Simulation summary

cubic Au(111)/orthorhombic K2PtS2(001) / r2SCAN+rVV10 (remark: this method failed a lab check: work of separation) / work of separation 0.632 J/m²
orthorhombic IrSi(010)/cubic ScF3(110) / r2SCAN+rVV10 (remark: this method failed a lab check: work of separation) / work of separation 0.935 J/m²